trigonal AlIn2N3 (P-3m1), (10-10) face, 13.6 Å thin film by HSE06 hybrid DFT -> theoretical energy gap 0.00 eV
CoAu2CuSn4 (P3m1), (11-20) surface, 6.2 Å film by r2SCAN meta-GGA -> average distance from each atom to its closest neighbor 2.590 angstrom, slab thickness between the outermost nuclei 4.242 angstrom, smallest interatomic separation 2.446 angstrom
rhombohedral AgAuMgBa (R3m) by PET-MAD-S 1.6 (machine-learned potential) -> atomic volume 27.6 Å3/atom
D019 WIr3 (P63/mmc), (10-11) surface, 16.1 Å film by HSE06 hybrid DFT -> density of states N(E) averaged over approximately EF ± 0.2 eV 0.536 states/eV per atom
Rb2PdH4 (I4/mmm), (100) surface, 15.0 Å film by AM05 -> electron affinity 1.72 eV
monoclinic Ni2Pt2CoMn (P2/m), (001) face, 19.0 Å thin film by HSE06 hybrid DFT -> vacuum work function 4.58 eV
orthorhombic SnCo2La5 (Fmmm), ruthenium incorporated on the cobalt sublattice, 1 in every 8 substituted by HSE06 hybrid DFT (remark: doubtful: it includes the strain energy of another functional's geometry) -> energy of substitution -1.49 eV
tetragonal InHf5 (P4/mmm), scandium incorporated on the hafnium sublattice (site 3 of 3), 1 in every 20 substituted by HISS -> density of states N(E) averaged over approximately EF ± 0.4 eV 0.643 states/eV per atom
orthorhombic ordered Ge0.5SiSn0.5C (Pmm2), nitrogen incorporated on the carbon sublattice (next to 4 Si), 1 in every 8 substituted by PET-MAD-S 1.6 (machine-learned potential) -> energy of substitution -0.42 eV
orthorhombic ordered In0.25Ga0.75P0.75Sb0.25 (Pmm2), neutral indium-site vacancy, 32-atom supercell, elemental reference states by DFT-LDA (remark: doubtful: it includes the strain energy of another functional's geometry) -> E_f 1.63 eV
tetragonal CuNiPd (I4mm) by r2SCAN meta-GGA -> atomic volume 12.4 Å3/atom
orthorhombic NiPt4Co2Fe3 (Pmm2) by DFT (PBEsol) -> unit cell dimension a 2.649 angstrom, unit-cell parameter b 3.661 angstrom, cell parameter along the c axis 13.16 angstrom
trigonal Al2GaAs3 (P3m1), (11-20) face, 6.0 Å thin film by HSE06@PBE -> theoretical min. direct gap 1.212 eV
orthorhombic Sc3YO6 (Pmn2_1) by DFT (PBEsol) -> elastic Debye temperature θD 541.2 K
CaAg4Al6 (P-6m2), Pd substituting for Ag (9-fold site), 1 in 12 by HSE06 hybrid DFT -> density of states N(E) averaged over approximately EF ± 0.4 eV 0.250 states/eV per atom
2H-YCuO2 (P63/mmc), Ti substituting for Y, 1 in 8 by r2SCAN meta-GGA (remark: doubtful: the run may have ended in a false, metastable or unconverged electronic or spin state) -> cell parameter along the c axis 11.33 angstrom
orthorhombic MnSr3N3 (Cmcm), zinc incorporated on the manganese sublattice, 1 in every 4 substituted by DFT (PBEsol) (remark: doubtful: the moment doesn't fit the electron count, so bands are partly filled on this k-mesh) -> theoretical largest spacing between adjacent energy levels near the Fermi level 0.291 eV, theoretical ε(lowest unoccupied) − ε(highest occupied) 0.000 eV
BaSr (P-3m1), (10-10) surface, 3.7 Å film by MS0 (remark: doubtful) -> density of states N(E) averaged over approximately EF ± 0.2 eV 2.100 states/eV per atom
hexagonal Al3Cu2Sc (P6/mmm), neutral copper-site vacancy, periodic cell with 36 atoms by AM05 -> density of states N(E) averaged over approximately EF ± 0.4 eV 0.317 states/eV per atom
tetragonal ordered Mg0.5Hg0.25Zn0.25S (I-42m), (100) face, 5.7 Å thin film by HSE06 hybrid DFT -> theoretical min. direct gap 3.026 eV
Hf2TaS3Te3 (Cm), sheet, 1 layer by r2SCAN+D3(BJ) -> density of states N(E) averaged over approximately EF ± 0.2 eV 0.420 states/eV per atom
monoclinic ordered Hf2.75Ti0.25N4 (Pm) by r2SCAN meta-GGA -> E_form -1.85 eV atom⁻¹
Nb2MnS6, neutral niobium-site vacancy in a sheet, periodic cell with 27 atoms by DFT (PBEsol) (remark: not the ground state) -> vacuum work function 5.56 eV
tetragonal Ga2ScY2 (P4/mbm), indium incorporated on the gallium sublattice, 1 in every 12 substituted by r2SCAN+SOC -> density of states N(E) averaged over approximately EF ± 0.4 eV 0.878 states/eV per atom